r2SCAN+U run on VO (R3m, No. 160) finished: formation enthalpy = -2.05 eV atom⁻¹; vs measured: VO (face-centred cubic, Fm-3m): formation enthalpy = -431.8 kJ/mol (298 K)
r2SCAN+rVV10 run on K₃BN₂ (I4/mmm, No. 139) finished: average volume per atom = 19.3 Å^3/atom
r2SCAN run on AlAuZr (P6₃/mmc, No. 194) finished: shear modulus of elasticity = 68 GPa, E = 174 GPa
PBE run on SnBaK₂Se₄ (I4̄2d, No. 122) finished: net spin moment = 0.00 μB/atom
HSE06 run on MgGeP2 (I-42d) finished: theoretical minimum direct band gap = 2.11 eV, D_calc = 2.99 g/cm3, E_compound − E_competing phases = 3 meV per atom; vs measured: MgGeP2 (sphalerite, F-43m): band gap = 2.0 eV, density = 2.92 g/cm³ (298 K, X-ray)
r2SCAN run on Li2NiCoO4 (P-1) finished: average volume per atom = 8.1 Å^3/atom
r2SCAN run on NaCuFe2S4 (P1) finished: D_calc = 3.09 g/cm3, E_compound − E_competing phases = 32 meV per atom, cohesive energy = 3.96 eV atom⁻¹
r2SCAN+U run on Co₂Sr₂Rb₂O₇ (P3̄1m, No. 162) finished: largest site-resolved magnetic moment = 2.96 μ_B, saturation magnetic polarisation J_s = 0.00 T, energy by which FM order is favored over the best competing order = -188 meV per magnetic atom